Calculated properties

crystal & case & theory & remark & IR intensity per cell with the field normal to the surface [km/mol] \\
\hline
α-cristobalite SiO2(101) with 4.9 single silanols per nm² & band of the umbrella of CH3 bonded to C (mixed with the C-C stretch of CH2 bonded to C and Ru; 4 modes per cell) at the reacting site after the step O-H* + Ru(EtCp)(dmpd) → O-Ru(dmpd)* + EtCpH (dmpd = 2,4-dimethylpentadienyl), 1.6 nm² cell & PBEsol & not checked against measurements; the product may have lower forms & 2.4 \\